We ran GGA-PBEsol on S migration by the vacancy mechanism in BN (space group F-43m) (path: the lowest for long-range travel, on N's site, paired with a vacancy of N, charge +2) (remark: the pair may not be bound; not checked against measurements) and found that its lowest principal value of the migration dipole tensor, P_saddle − ⟨P_ground⟩ with the ground state averaged over its orientations (positive when it dilates the lattice) is -10.6 eV, its intermediate principal value of the saddle-point elastic dipole tensor relative to the orientation-averaged ground state (positive = expansive) is 0.3 eV and its highest principal value of the activation elastic dipole tensor (saddle point minus orientation-averaged ground state, positive for expansion) is 33.6 eV.